{"formula": "trigonal Bi2Sn5S8", "sg": "#164", "xc": "r2SCAN+rVV10", "6s orbital population per Bi atom (occupied states)": 2.0, "E_F-referenced center of mass of the occupied Bi 6s partial DOS [eV]": -11.20, "6p orbital population per Bi atom (occupied states)": 2.2, "5s orbital population per Sn atom (occupied states)": 1.9, "E_F-referenced center of mass of the occupied Sn 5s partial DOS [eV]": -6.14, "5p orbital population per Sn atom (occupied states)": 1.7}
{"formula": "K3Ca2PdO6", "sg": "C2/m", "xc": "r²SCAN", "3p orbital population per K atom (occupied states)": 5.9, "E_F-referenced center of mass of the occupied K 3p partial DOS [eV]": -12.63, "4d orbital population per Pd atom (occupied states)": 7.8, "E_F-referenced center of mass of the occupied Pd 4d partial DOS [eV]": -3.88, "2p orbital population per O atom (occupied states)": 5.1, "E_F-referenced center of mass of the occupied O 2p partial DOS [eV]": -1.55}
{"formula": "monoclinic CuInZrS3", "sg": "#11", "xc": "r²SCAN", "3p orbital population per S atom (occupied states)": 4.7, "occupied S 3p band center relative to the valence band maximum [eV]": -3.48}
{"formula": "VWCr2", "sg": "P4/mmm", "xc": "r²SCAN", "3d orbital population per V atom (occupied states)": 3.8, "E_F-referenced center of mass of the occupied V 3d partial DOS [eV]": -1.60, "5d orbital population per W atom (occupied states)": 5.0, "E_F-referenced center of mass of the occupied W 5d partial DOS [eV]": -2.64, "3d orbital population per Cr atom (occupied states)": 5.2, "E_F-referenced center of mass of the occupied Cr 3d partial DOS [eV]": -1.76}